According to HSE06, InLu3N4 (Pm-3m) has a calculated band gap of 0.75 eV.